First-principles data

PBEsol on rescaled r²SCAN geometries (VASP) predicts that Ga substituting for Si at the I3-type (T2) stacking fault on the (0001) plane of Si (elemental silicon) in P6_3/mmc (defect charge -1, its bulk site taken as zero) (remark: not checked against measurements) has a site energy (1.2 Å from the fault's middle, in hexagonal stacking) of 0.006 eV, a site energy (2.0 Å from the fault's middle, in cubic stacking) of 0.025 eV and a site energy (5.1 Å from the fault's middle, in hexagonal stacking) of 0.005 eV. ωB97M-V//ωB97X-D3(BJ) gives gaseous Me-amd (name: the neutral radical of the N,N'-dimethylacetamidinato ligand) an adiabatic electron affinity of 1.68 eV. HSE06 on r²SCAN+rVV10 geometries gives Al-substituted Pbca Hf0.5Zr0.5O2 (antipolar orthorhombic), Al/(all cations) = 6.25%, compensating O vacancy site fraction = 1.56% (epitaxially strained to the (111) plane of the polar phase at +2% biaxial strain, in its own lowest-energy orientation, single Hf15Zr15Al2O63 SQS) (remark: not checked against measurements) a theoretical band gap (counting any defect levels) of 5.41 eV. rev-vdW-DF2 gives Ti(CH3)Cp2 adsorbed on Al-terminated Al3Ti(110) a net Bader charge on the adsorbate of -0.31 e, a work function change on adsorption (one adsorbate per 1.87 nm²) of -0.77 eV and a highest harmonic wavenumber of the adsorbate of 3158 cm-1. rev-vdW-DF2//r²SCAN+rVV10 predicts that F2 adsorbed on α-quartz SiO2(0001) with 9.7 geminal silanols per nm² (coverage 0.70 per nm², reacted: split into OHF (with OH from the surface, unbound) and F (on Si), 1 F-F bond opened) (remark: the same calculation in r2SCAN+rVV10 missed its lab check; other products may be lower) has a reactive adsorption energy from the gas (negative if exothermic) of -1.74 eV. r²SCAN+rVV10//rev-vdW-DF2 gives the surface dissociation step SiH4* + * → SiH3* + H* on Co/Si-terminated CoSi(100) (remark: not checked against measurements; the slab's lower magnetic state isn't used) a reaction energy (each species adsorbed separately) of -0.41 eV. CCSD(T)//ωB97X-D3(BJ) predicts that the gas-phase dissociative ionization e⁻ + IrOCl4 → IrCl4⁺ + O + 2 e⁻ (remark: not checked against measurements; some of this molecule's thresholds have a large triples correction) has a thermochemical threshold energy at 0 K of 12.49 eV. r²SCAN with spin–orbit coupling predicts that CrB-type YSi in Cmcm (remark: not checked against measurements) has a ballistic conductance per area (across the (111) plane) of 0.518 ×10¹⁵ S/m² and a ballistic conductance per area (mean over all planes) of 0.422 ×10¹⁵ S/m². harmonic transition-state theory on optB88-vdW//rev-vdW-DF2 predicts that the reaction Al(CH3)2(Cp)* → Al(CH3)2* + (Cp)* on Al-terminated γ-TiAl(110) (remark: the same calculation in rev-vdW-DF2 missed its lab check on barriers; only an estimate, as no saddle converged; further bonds break past the saddle) has a log10 of the forward rate constant in s⁻¹ (200 °C) of 8.9, a log10 of the forward rate constant in s⁻¹ (300 °C) of 9.6, a log10 of the forward rate constant in s⁻¹ (400 °C) of 10.0, a log10 of the backward rate constant in s⁻¹ (300 °C, per site at unit coverages) of 6.8 and a log10 of the reaction probability per collision from the gas (300 °C) of -0.5. HSE06 (relaxed in HSE06) predicts that a substitutional nitrogen impurity (N_O) in an amorphous oxide of In and Zn in the atomic ratio 2:1 (O site, d(In–O) = 2.05, 2.11, 2.13 Å in the defect-free cell) (remark: a learned potential made the glass; not checked against measurements, and a related check on crystals missed; one site in one model) has an effective correlation energy U of 0.32 eV. r2SCAN gives an extra Zn atom in ordinary-density amorphous SiO2 built by bond switching (for q = +2, averaged over cells with only the lowest-energy site of each counted) (remark: this method missed its lab check; the glass is a bond-switching model) a distance from Zn to its nearest atom of 1.98 Å. HISS predicts that the nitrogen-on-oxygen substitutional defect in amorphous indium-gallium-zinc oxide (In:Ga:Zn molar ratio of 1:2:1) (O site, d(O–Zn) = 1.93, 1.94, 2.01 Å and d(O–Ga) = 2.02 Å in the defect-free cell) (remark: a learned potential made the glass; not checked against measurements, and a related check on crystals missed; one site in one model) has a reaction energy of filling the O vacancy (negative if favourable) (from ½N2, charge 0 when empty and -1 when filled, Fermi level at the conduction band minimum) of -0.14 eV and a reaction energy of filling the O vacancy (negative if favourable) (from ½N2, charge +2 when empty and -1 when filled, Fermi level at the conduction band minimum) of -0.42 eV. r²SCAN+rVV10 with PBEsol's Born charges and ε∞ gives perovskite BaTiO3 with 1 Ca for Ba in 8 formula units (stress-free, space group R3m, pseudocubic axes a ≤ b ≤ c, single domain at 0 K and fixed strain) (remark: this method missed its lab check; functionals disagree over twofold along one direction; functionals give different space groups; the cell is polar, so this may be a frozen ferroelectric's response) a lowest principal static permittivity of 33.1, a middle principal static permittivity of 85.7 and a highest principal static permittivity of 85.7. RPBE//r²SCAN+rVV10 gives the reaction Si2H5* → SiH2* + SiH3* (decomposition of an adsorbed fragment; the group's SiH3 moves to a surface Ge atom that is three or more bonds from its site, and its Si atom bonds to a surface Ge atom that is two bonds from its site) at the two atoms of one dimer (Ge-Si2H5 and Ge-H) on otherwise clean Si(001)-2×1, with its top layer of Ge (2.36 nm² cell) (remark: not checked against measurements) a reaction energy (to the product, at the best site found) of -0.32 eV. LAK on r²SCAN geometries gives an O atom (neighbours Ga at 1.95 Å (which has 3 O), Ga at 1.96 Å (4 O), In at 2.20 Å (5 O), Zn at 2.20 Å (5 O); 2.54 Å from the defect) at an O vacancy (charge +1; the missing O was bonded to 1 In, 2 Ga and 1 Zn; nearest metals Ga at 1.7 Å, Zn at 2.0 Å, Ga at 2.3 Å, In at 2.4 Å and Ga at 3.5 Å) in a-InGaZnO (In:Ga:Zn = 1:4:1) (remark: a learned potential made the glass; this form is never the stable one in HSE06) a net s spin on the atom (in its PAW sphere) of 0.006 electrons and a net p spin on the atom (in its PAW sphere) of 0.060 electrons. LDA predicts that TiO2 in the rutile structure (stress-free, space group P42/mnm, the ideal rutile cell's axes a ≤ b, single domain at 0 K and fixed strain) (remark: the same calculation in r2SCAN+rVV10 missed its lab check; functionals disagree over twofold along one direction; undoped rutile TiO2 comes out much too soft) has a static permittivity along a of 197, a static permittivity along b of 197 and a static permittivity along c of 334. r²SCAN-D4//ωB97X-D3(BJ) gives the gas-phase ion-pair formation e⁻ + SnMe3(vinyl) → SnMe2(vinyl)⁺ + CH3⁻ + e⁻ (remark: not checked against measurements) a thermochemical threshold energy at 0 K of 9.14 eV. ωB97M-V/C-PCM//B3LYP-D4 with no outer waters predicts that [Cu(H2O)6]²⁺ + C4H4NO2⁻ = [Cu(C4H4NO2)(H2O)4]⁺ + 2 H2O (aqueous) (ligand, in any protonation state: succinimidate) (remark: the same calculation in ωB97M-V/SMD missed its lab check) has a log10 of the binding constant at 25 °C of 17.9. DD-PBE0 gives an O vacancy holding one H in amorphous In-Ga-Zn oxide (In:Ga:Zn = 1:1:4) (mean over sites, Fermi level at the conduction band minimum, against ½O2 and ½H2) (remark: a learned potential made the glass; not checked against measurements; some of its traps are shallow in r2SCAN, and may ionise in a larger cell) a formation energy (charge -1) of 4.21 eV. PBEsol (partly with r²SCAN force constants) + T-matrix and Boltzmann transport predicts that H substituting for O in rutile tin(IV) oxide in P4_2/mnm (direction-averaged, q = +1, n_def = 1e20 cm⁻³, carrier-phonon scattering not included) (remark: the same calculation in r2SCAN missed its lab check on dopants that give free carriers; the defect's scattering is probably a little low; rough, as a distortion around the defect is nearly unstable) has a lattice thermal conductivity at 300 K (with only the defect's force-constant change) of 25.6 W/(m K). r2SCAN predicts that the Σ11 (113)[1-10] symmetric tilt grain boundary in fcc Cu (uniaxial strain along the GB normal at 0 K with no lateral strain, 22-site bicrystal supercell, shortest dimension 2.5 Å, 12 Å between GBs, E_cut = 450 eV, zero strain at the clean bicrystal length, positive in tension) has a normal stress (at 0% strain) of -0.5 GPa, a normal stress (at 3% strain) of 5.5 GPa, a normal stress (at 6% strain) of 10.3 GPa, a normal stress (at 9% strain) of 14.4 GPa, a normal stress (at 12% strain) of 17.8 GPa and a normal stress (at 15% strain) of 19.9 GPa. LDA predicts that polar orthorhombic (Pca21) Hf0.5Zr0.5O2 with Lu on 6.25% of the cation sites and compensating vacancies on 1.56% of the O sites ((001) film at 0% biaxial strain, one quasi-random Hf15Zr15Lu2O63 cell, single domain, axis 1 the long one and 3 along the polarization as counted from fluorite) (remark: not checked against measurements) has a piezoelectric constant e33 of -1.44 C/m², a piezoelectric constant e31 of -0.90 C/m², a piezoelectric constant e32 of -1.39 C/m², a piezoelectric constant e15 of -0.11 C/m² and a piezoelectric constant e24 of 0.72 C/m². ωB97M-V//ωB97X-D3(BJ) predicts that e + BClBr2 → Cl + BBr2+ + 2e (dissociative ionization, gas phase) (remark: not checked against measurements) has a thermochemical threshold energy at 0 K of 12.14 eV. B3LYP-D4/C-PCM predicts that the aqueous cleavage of the Sn-O bond of Sn(OH)3-OZn(OH)(H2O)2 (a cluster model of an oxide of In, Ga, Zn or Sn, such as IGZO or ITO) by H2O2 (keeping its O-O bond) (3 further explicit waters, etchant at 1 mol/L, a path on which the metal first binds the new group) (remark: this method missed its lab check; another path, with a much lower barrier, may be taken instead; the metal has fewer neighbors than in many solids, so may react far more easily than its film; the metal may hold too few waters; ωB97M-V's barriers on metals are below measured ones; forms with a further bridge, which can be much lower, were left out) has a Gibbs energy rise at 25 °C (between the two points that set ωB97M-V's barrier) of 46.4 kJ/mol.